Computed values

Task: estimate the PET-OMAD-S (machine-learned potential) result for MoVZr in P3m1, No. 156.
Answer: G_Hill 38.44 GPa, Young's modulus (Voigt–Reuss–Hill average) 106.3 GPa, C11 200.6 GPa, C12 158.5 GPa, C13 114.7 GPa and C33 188.6 GPa

Q: What does PET-OMat-S (machine-learned potential) give for InCoIrSc in F-43m, No. 216?
A: The G_Hill is 63.18 GPa, the Young's modulus (Voigt–Reuss–Hill average) is 166.6 GPa, the C11 is 211.8 GPa, the C12 is 123.5 GPa, the C44 is 80.30 GPa and the Poisson's ratio (Voigt–Reuss–Hill average) is 0.319.

Task: estimate the PET-OMat-S (machine-learned potential) result for MnCr2Se4 in P-1 (remark: doubtful).
Answer: G_Hill 27.51 GPa, Young's modulus (Voigt–Reuss–Hill average) 70.56 GPa, Poisson's ratio (Voigt–Reuss–Hill average) 0.282, longitudinal wave speed cL in a polycrystal 4.059 km/s, transverse elastic wave velocity in the polycrystal 2.235 km/s and θD from elastic constants 271.2 K

Task: estimate the PBEsol result for Zn2PdNi in P4/mmm.
Answer: G_Hill 70.26 GPa, Young's modulus (Voigt–Reuss–Hill average) 185.1 GPa, C11 244.1 GPa, C12 115.0 GPa, C13 146.5 GPa and C33 212.1 GPa

Q: What does PET-OMAD-S (machine-learned potential) give for CuGaSTe in I212121?
A: The G_Hill is 27.69 GPa, the Young's modulus (Voigt–Reuss–Hill average) is 72.68 GPa, the Poisson's ratio (Voigt–Reuss–Hill average) is 0.312, the longitudinal wave speed cL in a polycrystal is 4.314 km/s, the transverse elastic wave velocity in the polycrystal is 2.254 km/s and the θD from elastic constants is 266.7 K.

Q: What does r2SCAN give for Tl2MgCaBrCl5 in P1, No. 1?
A: The G_Hill is 13.26 GPa, the Young's modulus (Voigt–Reuss–Hill average) is 34.97 GPa, the maximum zone-centre phonon frequency ω_max of the modelled cell is 280.9 cm^-1, the alloy formation enthalpy from the R-3 parent compounds CaMgTl2Cl6 and CaMgTl2Br6 is -3.122 meV atom⁻¹, the Poisson's ratio (Voigt–Reuss–Hill average) is 0.319 and the longitudinal wave speed cL in a polycrystal is 3.365 km/s.

Task: estimate the PET-OMat-S (machine-learned potential) result for GaRh2CaGe in I4mm, No. 107.
Answer: G_Hill 43.89 GPa, Young's modulus (Voigt–Reuss–Hill average) 114.0 GPa, C11 150.4 GPa, C12 62.43 GPa, C13 70.68 GPa and C33 138.5 GPa

Task: estimate the PET-MAD-S 1.6 (machine-learned potential) result for CdPd7 in Fm-3m, No. 225.
Answer: G_Hill 44.27 GPa, Young's modulus (Voigt–Reuss–Hill average) 121.5 GPa, C11 191.9 GPa, C12 142.6 GPa, C44 65.46 GPa and Poisson's ratio (Voigt–Reuss–Hill average) 0.373